According to HSE06, Y on Al's site next to a vacancy of Al in α-Al2O3 in R-3c (remark: Y_Al–v_Al can rearrange into a lower defect; v_Al can rearrange into a lower defect) has a binding energy E_b (> 0 is attractive) for (Y_Al–v_Al)^0 from Y_Al^0 + v_Al^0 of 0.94 eV, a binding energy E_b (> 0 is attractive) for (Y_Al–v_Al)^- from Y_Al^0 + v_Al^- of 1.10 eV and a binding energy E_b (> 0 is attractive) for (Y_Al–v_Al)^3- from Y_Al^0 + v_Al^3- of 0.70 eV.

At the r2SCAN with HSE06 band edges level, an oxygen vacancy defect (VO) in WSr3O6 in R-3 (at (0.03, 0.18, 0.41), Wyckoff 18f) (remark: further charges may be stable) shows a zero-phonon line for hole capture in charge state +1 of 3.35 eV, a reorganisation energy λ for hole capture by a centre of charge +1 of 1.14 eV, a mean phonon energy E_ph for capture of a hole by the +1 charge state of 52 meV, a lower bound to the Huang-Rhys S factor for hole capture at a centre in charge state +1 of 21.9, a ΔE_b (classical, nonradiative hole capture, q = +1) of 1.07 eV and a vertical emission energy for radiative hole capture by the +1 state of 2.21 eV.

At the r²SCAN level, the (100) surface of Ti5CuSb2 in I4/mcm (ending in Ti over Sb) shows a work function of 4.19 eV.

At the PBE0 level, the carbon-zirconium pair (CO–ZrIn) in bixbyite In2O3 (remark: at or just beyond a band edge in HSE06) shows a (0/−) defect level above the top of the valence band of 3.20 eV and a (0/−) defect level below the bottom of the conduction band of 0.10 eV.

At the r2SCAN with HSE06 band edges level, zirconium substituting for lutetium (ZrLu) in Y3LuO6 in C2 (Wyck. 2a, frac. coords. 0 0.5 0, most defect-favoring growth limit) shows an E_f(q = +1, E_F = E_VBM) of -4.32 eV and an E_f(q = -1, E_F = E_VBM) of 5.93 eV.

At the r2SCAN with HSE06 band edges level, erbium on the copper site in AlMg2CuSe4 in #121 (in the growth that favours it most) shows an E_f(q = +2, E_F = E_VBM) of -0.12 eV, an E_f(q = +1, E_F = E_VBM) of 1.65 eV, an E_f(q = 0, E_F = E_VBM) of 4.17 eV, an E_f(q = -1, E_F = E_VBM) of 7.11 eV and an E_f(q = -2, E_F = E_VBM) of 9.91 eV.

According to r2SCAN+rVV10 with HSE06 band edges, O on Te's site in K2Te3 in Pnma (site 4c at 0.24 0.25 0.79, in the growth that favours it most) (remark: further charges may be stable) has an E_f(q = +1, E_F = E_VBM) of 1.01 eV, an E_f(q = 0, E_F = E_VBM) of 1.28 eV and an E_f(q = -2, E_F = E_VBM) of 3.15 eV.

At the r²SCAN level, Ge2TeS in P2_1/m shows an energy above the ground-state hull of 106 meV per atom, a cohesive energy of the solid of 3.32 eV per atom, a density ρ of 5.01 g/cc and a formation enthalpy with spin-orbit coupling of -0.073 eV per atom.

According to r2SCAN with HSE06 band edges, sulfur substituting for oxygen (SO) in monoclinic WO3 in P2_1/c (Wyckoff position 4e at (0.22, 0.04, 0.51)) (remark: further charges may be stable) has a zero-phonon line for hole capture in charge state 0 of 1.97 eV, a reorganisation energy λ for hole capture by a centre of charge 0 of 1.06 eV, a mean phonon energy E_ph for capture of a hole by the 0 charge state of 56 meV, a lower bound to the Huang-Rhys S factor for hole capture at a centre in charge state 0 of 18.9, a ΔE_b (classical, nonradiative hole capture, q = 0) of 0.19 eV and a vertical emission energy for radiative hole capture by the 0 state of 0.91 eV.

At the HSE06 level, the beryllium-vacancy pair (BeGa–VGa) in β-Ga2O3 in C2/m (remark: Be_Ga–v_Ga(-4) may not be converged; Be_Ga–v_Ga can rearrange into a lower defect; v_Ga can rearrange into a lower defect) shows a binding energy E_b (> 0 is attractive) for (Be_Ga–v_Ga)^4- from Be_Ga^- + v_Ga^3- of -0.86 eV.

At the HSE06 level, antimony substituting for tin (SbSn) in SnSiSe3 in P2_1/c (remark: further charges may be stable) shows a (+/−) defect level above the top of the valence band of 1.47 eV and a (+/−) defect level below the bottom of the conduction band of 0.74 eV.

At the r2SCAN with HSE06 band edges level, a magnesium-on-barium antisite defect (MgBa) in norsethite BaMgC2O6 in R-3c (Δμ at the growth limit of lowest defect ΔH_f) (remark: further charges may be stable) shows an E_f(q = +1, E_F = E_VBM) of 0.82 eV and an E_f(q = 0, E_F = E_VBM) of 1.90 eV.